Compound, Symmetry, Method, Energy of formation [eV/atom]
NiTa3, Pm-3n, PET-OMat-S (machine-learned potential), -0.1